According to HSE06, Zn on In's site next to a vacancy of In in bixbyite In2O3 (space group Ia-3) (on the In site with 6 O neighbours at a mean 2.18 Å and the In site with 6 O neighbours at a mean 2.19 Å, net spin 0 μB at charge -2 and 1 μB at charge -3, in a metastable form at charge -2) (remark: one charge is never the lowest (negative U); the pair isn't bound at some charges) has an offset ΔQ of the potential energy curve minima for charge states -2 and -3 of 7.35 amu^½ Å and a largest atom displacement on changing charge state, -2/-3 of 1.35 angstrom. At the RPBE on rescaled rev-vdW-DF2 geometries level, Cu in place of one Si atom 5.0 Å below the Si/Ti-terminated TiSi(210) surface (axes b < c < a) (remark: the same calculation in rev-vdW-DF2 missed its lab check on pure metals) shows a substitution energy of Cu for Si relative to bulk Cu and bulk Si of 1.28 eV. According to DD-PBE0 on HSE06 geometries, the gallium-titanium pair (Ga_Al–Ti_Al) in wurtzite AlN (charge 0, spin 1/2, about C1 symmetry, nucleus: Ga with 4 N at 1.93 to 1.96 Å, part of the defect, 3.19 Å from the atom with the most spin) has a site spin magnetisation (Voronoi-cell integration) of 0.008 electrons. At the PBE0-D3(BJ)/SMD//B3LYP-D4 level, H3PO4-assisted aqueous Si–N bond hydrolysis at SiF2-NH in the cyclic silicon nitride cluster model SiF2NH(SiH2NH)2 (3 further explicit waters, etchant at 1 mol/L, associative path) (remark: this method missed its lab check) shows a free energy of TS4 (2 hydrogen transfers) relative to the isolated reactants at 25 °C of 19.5 kJ/mol, a ΔG(separated reactants → adduct Int4) at 25 °C of -35.6 kJ/mol, a Gibbs energy of the fifth transition state relative to the separated reactants (Si-O breaks and 3 H transfers, 25 °C) of 36.2 kJ/mol, a free energy of intermediate 5 (adduct) at 25 °C with respect to the separated reactants of 15.3 kJ/mol, a Gibbs energy of the sixth transition state relative to the separated reactants, H transfer, 25 °C of 18.0 kJ/mol and a free-energy change for forming the sixth intermediate (adduct) from the separated reactants at 25 °C of 4.8 kJ/mol. At the CCSD(T)//ωB97X-D3(BJ) level, the gas-phase reaction VOCl3 + HN(CH3)2 → VO(N(CH3)2)Cl2 + HCl (remark: the same calculation in ωB97M-V missed its lab check on transition metals' reaction enthalpies) shows an enthalpy of reaction at 298 K of -35.7 kJ/mol. According to r2SCAN molecular dynamics, one impact of a neutral 50 eV Ar atom on single free layer of graphene (incident along the normal, on a line that passes 0.76 Å from C at the top and 0.86 Å from C at the top, slab at 0 K, at the moment of the greatest force on the projectile) (remark: one trajectory, not a mean) has a force felt by the impacting particle of 34.1 eV/Å, a separation between the projectile and its nearest C neighbour of 1.43 angstrom, a projectile depth d below the host's uppermost atom (d < 0 above it) of -0.88 angstrom and a projectile KE of 21.06 eV. At the harmonic transition-state theory on r2SCAN+rVV10//rev-vdW-DF2 level, the elementary step CH3CH2I* → CH3CHI* + H* on PF3-covered Rh(111) with 3.0 preadsorbed PF3 per nm² (1.01 nm² cell) (remark: the same calculation in rev-vdW-DF2 missed its lab check on clean surfaces' barriers; the barrier may be too high, as the path starts above the reactants' lowest state; only an estimate, as no saddle converged; the slab's lower magnetic state isn't used; may be too fast, as any rise to the separated fragments isn't counted; a reactant or product has no intact minimum; further bonds break past the saddle) shows a lg(k_fwd/s⁻¹) at 200 °C of 5.9, a lg(k_fwd/s⁻¹) at 300 °C of 7.0 and a lg(k_fwd/s⁻¹) at 400 °C of 7.9. According to ωB97X-D3(BJ), the TS of the protolysis HfF4(g) + HBr(g) → HfBrF3(g) + HF(g) (singlet path) has a magnitude of the imaginary vibrational frequency of 494 1/cm and a total Hirshfeld charge of the reactant 1 fragment of -0.06 e. According to RPBE ΔSCF on r2SCAN+rVV10 geometries, a Cl atom (bonded to 3 W of the surface) of reacted SiMe3Cl (split into C3H9Si (on O) and Cl (on W)) on W(110) with one threefold-site O atom per two top-layer W atoms (2×1 periodicity) (coverage 0.88 per nm²) (remark: not checked against measurements; other products may be lower) has a core-level Cl 2p3/2 binding-energy shift (relative to Cl bonded to Si in gaseous SiMe3Cl, after adding the adsorbate-free surface's work function) of -1.13 eV. According to r2SCAN-D4//ωB97X-D3(BJ), the vapor-phase silylation Rh(acac)(1,5-cod) + SiH2Cl2 → Rh(SiHCl2)(1,5-cod) + Hacac (Hacac: acetylacetone (enol), acac: acetylacetonate, cod: 1,5-cyclooctadiene) (remark: not checked against measurements; an atom bridges the metal and another atom in the product) has an enthalpy of reaction at 298 K of 93.9 kJ/mol. At the RPBE//rev-vdW-DF2 level, the step 1,3-cyclohexadiene* → cyclo[CH2CHCHCHCHCH]* + H* on Ru(0001) bearing a precoverage of 11.8 F atoms per nm² (1.02 nm² cell, chd: 1,3-cyclohexadiene) (remark: the barrier may be too low, as DFT didn't follow the whole path; any barrier to entering the layer is left out) shows a transition-state energy relative to the gas-phase reactant of 0.89 eV. According to LAK on r2SCAN geometries, an In atom (bonded to 6 O; 2.61 Å from the defect) at interstitial H (charge -1; as a hydroxyl; nearest metals Ga at 2.5 Å, In at 2.6 Å, In at 2.7 Å, In at 3.0 Å and In at 3.2 Å) in In-Ga-Zn oxide (amorphous, 2:3:1 metal atomic ratio) (remark: such values missed their lab check, which had only other elements; a learned potential made the glass; it may ionize in a larger cell; metals trap two of the electrons, and in HSE06 such forms are almost never as stable as charge +1) has a quadrupole coupling constant C_Q of ¹¹⁵In of -111 MHz. At the r2SCAN+rVV10 level, the etch step (*N)2SiF2 + H2O(g) → (*N)SiF2(OH) + *NH (H2O breaking the Si-N back bond; once the site has reacted with 1 HF; the site also has a dative bond to *NH2) on F/NH-terminated β-Si3N4(0001) (6.0 F/nm², 6.0 NH/nm²) (1.50 nm² cell) (remark: one edge is a state of the slab's back) shows a pre-reaction highest occupied energy level of the slab with respect to vacuum of -6.47 eV and a vacuum-referenced lowest unoccupied eigenvalue of the slab prior to the step of -1.85 eV. At the DD-RSH-CAM level, a chlorine-for-arsenic substitution (Cl_As) in luzonite AlGa3As4 (an ordered alloy) shows a highest stable charge state of 2 e and a lower limit of the stable charge states of 0.00 e. According to PBEsol, Al2Cu (space group I4/mcm) (C16 structure, in shear on (110) along [1-11], other stresses relaxed) (remark: the same calculation in r2SCAN missed its lab check) has a theoretical shear strength at the first true-stress peak of 6.85 GPa. According to HISS, a cobalt-for-titanium substitution (Co_Ti) in anatase TiO2 (space group I41/amd) (net spin 2 μB at charge +1 and 1 μB at charge 0) (remark: the same atoms are lower as another defect; a lower electronic state was found; such values missed their lab check) has a Franck–Condon relaxation energy in charge state +1 after a vertical transition from charge state 0 of 1.45 eV, a Huang–Rhys S of the final charge state +1 after a vertical transition at the geometry of charge state 0 of 36, an effective phonon energy at charge +1, +1/0 configuration coordinate of 36 meV, a Franck–Condon relaxation energy in charge state 0 after a vertical transition from charge state +1 of 1.43 eV, a Huang–Rhys S of the final charge state 0 after a vertical transition at the geometry of charge state +1 of 28 and an effective phonon energy at charge 0, +1/0 configuration coordinate of 47 meV.